First-principles data

Formula  Case  Functional  Remark  Result
Ru(CH2CHCHCH2)(PhEt) adsorbed on Ru(0001) precovered with 7.5 H per nm²  1.59 nm² cell, PhEt: ethylbenzene  r2SCAN+rVV10//rev-vdW-DF2  the same calculation in rev-vdW-DF2 missed its lab check on clean surfaces  adsorption energy (negative if bound) -3.62 eV; change in adsorption energy from the clean surface (positive if weaker) 0.30 eV
InP (indium phosphide)  Ta_In, defect charge +2, concentration 1e20 cm⁻³, carrier-phonon scattering not included  HSE06 (partly with r2SCAN force constants) + T-matrix and Boltzmann transport  the same calculation in r2SCAN missed its lab check on dopants that give free carriers; from a small supercell, whose images affect the defect strongly  lattice thermal conductivity at 300 K (with only the defect's mass change) 38.2 W/(m K)
an extra Al atom in amorphous La2Si2O7  charge +3, mean over cells  HSE06 on r2SCAN geometries  not checked against measurements; a learned potential made the glass; a lower path may be missing  barrier to migrate 10 Å from its lowest site 3.51 eV
gaseous MnO(OH)⁺  quartet, cation of: hydroxooxomanganese  ωB97X-D3(BJ)  -  harmonic wavenumber (mode 1 of 6 in ascending order) 175 cm-1; harmonic wavenumber (mode 2 of 6 in ascending order) 414 cm-1; harmonic wavenumber (mode 3 of 6 in ascending order) 593 cm-1; harmonic wavenumber (mode 4 of 6 in ascending order) 698 cm-1; harmonic wavenumber (mode 5 of 6 in ascending order) 860 cm-1; harmonic wavenumber (mode 6 of 6 in ascending order) 3795 cm-1
interstitial O solute at an asymmetric Σ23 40.5° grain boundary in bcc Mo with (5 -14 3)/(-5 -13 6) boundary planes  MLIP stability rank 3/86 (rank 1 most stable), solute coverage 0.66 atoms/nm²  r2SCAN + Landauer transport  this method missed its lab check on pure metals' clean boundaries  specific resistance added to the clean boundary's 0.019 fΩ m²; specific resistance 0.947 fΩ m²; mean electron reflection probability (incident from the (5 -14 3) grain) 53.9 %; mean electron reflection probability (incident from the (-5 -13 6) grain) 53.2 %; Landauer conductance per area 0.5658 ×10¹⁵ S/m²
Si  Nb_i, charge +2, spin 3/2, about Td symmetry, nucleus: Si with 4 Si at 2.34 to 2.44 Å and 1 Nb at 2.49 Å, 2.49 Å from the atom with the most spin, mean of 4 alike  DD-PBE0 on HSE06 geometries  sensitive to the k-mesh  net spin on the atom (in its Voronoi cell) 0.073 electrons
reaction Co(CH2CHCH2)* → Co* + CH2CHCH2* on Co/Si-terminated CoSi(100) precovered with 8.5 SiCl per nm²  1.17 nm² surface supercell  r2SCAN+rVV10//rev-vdW-DF2  the same calculation in rev-vdW-DF2 missed its lab check on clean surfaces' barriers; the layer rearranges into a higher form than its reference, and a lower one may exist; the energy of spin polarization is rev-vdW-DF2's; the program warned about an electronic state; an adsorbed state may be short-lived; the search may have missed a lower arrangement of the layer; a lower path may have been missed; no saddle, and the path may rise further; the slab's lower magnetic state isn't used  energy of the proposed path's top above the separately adsorbed products 0.66 eV
iPr-dad adsorbed on Al/Ni-terminated NiAl(110)  iPr-dad: 1,4-diisopropyl-1,4-diazabutadiene  optB88-vdW//rev-vdW-DF2  the same calculation in rev-vdW-DF2 missed its lab check on binding energies  harmonic free energy of adsorption at 10 Pa (200 °C) -0.72 eV; harmonic free energy of adsorption at 10 Pa (300 °C) -0.41 eV; harmonic free energy of adsorption at 10 Pa (400 °C) -0.10 eV
ZrO2 (tetragonal, P42/nmc, (100) orientation) between the Ti-terminated (111) faces of two TiN electrodes shorted together  8 cation planes thick, clamped to the polar phase's lattice, pseudocubic indices, fourfold axis in the plane along the polar phase's long axis, rock-salt TiN strained to fit the film, abrupt single-domain model  RPBE on r2SCAN+rVV10 geometries  not checked against measurements; a band edge is near the Fermi level in r2SCAN+rVV10, so carriers may spill into the film  out-of-plane electric field in the film (magnitude) 0.0 MV/cm
the gas-phase dissociative electron attachment e⁻ + SnMe3F → SnMe3⁻ + F  -  CCSD(T)//ωB97X-D3(BJ)  not checked against measurements  thermochemical threshold energy at 0 K 3.76 eV
Al-terminated D022 Al3Ti(101) with a flat, clean surface  cut leaving the top layer 0.87 Å over a (Ti) layer, smallest surface repeat unit  PBEsol + Boltzmann transport  the same calculation in r2SCAN missed its lab check on pure metals  diffuseness 1 - p of electron scattering (share of drift momentum lost, 0 if specular) 0.434; added resistivity times thickness per surface of a thick film (averaged over current directions) 13.27 μΩ cm nm; added resistivity times thickness per surface of a thick film (current along [010]) 10.92 μΩ cm nm; added resistivity times thickness per surface of a thick film (current along [10-1]) 15.64 μΩ cm nm; diffuseness 1 - p of electron scattering (share of drift momentum lost, 0 if specular) (before relaxation) 0.436; added resistivity times thickness per surface of a thick film (if it were fully diffuse) 30.57 μΩ cm nm
OH-terminated α-cristobalite SiO2(101) bearing 4.9 single Si–OH groups per square nanometer  C atom (in a molecule with no bond to the surface; bonded to 3 H and O) of intact adsorbed SiMe3(OMe), coverage 0.61 × 10¹⁴ cm⁻²  r2SCAN ΔSCF on r2SCAN+rVV10 geometries  not checked against measurements  core-level C 1s binding-energy shift (relative to C bonded to 3 H and O in gaseous SiMe3(OMe)) -0.07 eV; initial-state part of the C 1s shift (relative to C bonded to 3 H and O in gaseous SiMe3(OMe)) 0.67 eV; final-state (screening) part of the C 1s shift (relative to C bonded to 3 H and O in gaseous SiMe3(OMe)) -0.74 eV